Simulation summary

At the vdW-DF2 level, a 2D sheet of monoclinic Sr2CaI6 [#12] (2-layer-thick film) shows a valence band maximum below the vacuum level of 6.82 eV.
At the DFT-PBEsol level, a 2D sheet of GeRhTe3 shows a valence band maximum below the vacuum level of 4.86 eV.
At the HSEsol level, a sheet of ReSeTe [P-1] (2 layers) shows a valence band maximum below the vacuum level of 5.31 eV.
According to DFT-PBEsol, a (001) surface slab of TlCO2H (thickness: approx. 9 Å) has a valence band maximum below the vacuum level of 6.18 eV.
At the DFT (r2SCAN) level, the (001) surface of α-AgVO3 [C2/c] (7.9 Å film) shows a valence band maximum below the vacuum level of 6.91 eV.
According to r2SCAN+rVV10, the (110) surface of Sr3BeN2O [P4/mmm] (10.6 Å film) has a valence band maximum below the vacuum level of 2.91 eV.
According to HSE12s, a (110) film of Tl5BiTe4 (about 9 Å thick (on the ordered crystal's own axes), with Rb for the outermost Tl) has a valence band maximum below the vacuum level of 4.00 eV.
According to BEEF-vdW, orthorhombic BaScAuTe3(110) surface [#63] (8.3 Å thick layer) has a valence band maximum below the vacuum level of 4.55 eV.
At the HSE12s level, hexagonal SnGe(10-10) surface [#186] (film thickness: 15.0 Å, termination: H) (remark: doubtful: this k-mesh is coarse for a metal) shows a valence band maximum below the vacuum level of 4.65 eV.
According to hybrid DFT (HSE06), tetragonal Rb2AgBiCl6(100) surface [#87] (3.7 Å thick layer) has a valence band maximum below the vacuum level of 6.19 eV.
According to DFT-PBEsol, the (11-20) surface of Li2PbF6 [P-31m] (5.0 Å film) has a valence band maximum below the vacuum level of 8.70 eV.
According to TASK, a (010) surface slab of CaInBr3 (roughly 14 Å in thickness, outermost In sites occupied by Tl) has a valence band maximum below the vacuum level of 5.40 eV.
According to HISS+SOC, rhombohedral MgHg3S3Se(11-20) surface [#160] (6.3 Å thick layer) has a valence band maximum below the vacuum level of 6.39 eV.
At the HISS level, tetragonal Ra2ZrO4(001) surface [#139] (13.8 Å thick layer) shows a valence band maximum below the vacuum level of 4.74 eV.
At the HSE12 level, a Bi dopant on a S site in a sheet of SnSSe (substitution level 1/12) (remark: doubtful) shows a valence band maximum below the vacuum level of 6.37 eV.
At the DFT (r2SCAN) level, a 2D sheet of hexagonal WTe2 [#187] (2-layer-thick film) shows a valence band maximum below the vacuum level of 4.84 eV.
According to PBEsol+D3(BJ), a 2D sheet of hexagonal InGaS2 [#186] (3-layer-thick film) (remark: doubtful) has a valence band maximum below the vacuum level of 6.33 eV.
At the DFT (LDA) level, trigonal HgSnSe(11-20) surface [#156] (10.3 Å thick layer) shows a valence band maximum below the vacuum level of 4.95 eV.
According to DFT-PBEsol, monoclinic YAgS2(100) surface [#5] (16.6 Å thick layer) has a valence band maximum below the vacuum level of 5.95 eV.
At the vdW-DF-C09 level, rhombohedral YInSe3(11-20) surface [#161] (14.1 Å thick layer) shows a valence band maximum below the vacuum level of 5.69 eV.
According to hybrid DFT (HSE06), rhombohedral NaYSSe(11-20) surface [#160] (6.0 Å thick layer) has a valence band maximum below the vacuum level of 5.04 eV.
At the DFT (r2SCAN) level, rhombohedral In4GaAs5(11-20) surface [#160] (6.4 Å thick layer) shows a valence band maximum below the vacuum level of 5.17 eV.
According to HSEsol, monoclinic La2MnNiO6(010) surface (8.1 Å thick layer) has a valence band maximum below the vacuum level of 6.49 eV.
At the r2SCAN+rVV10 level, the (110) surface of NbCoGe [F-43m] (14.0 Å film) shows a valence band maximum below the vacuum level of 4.39 eV.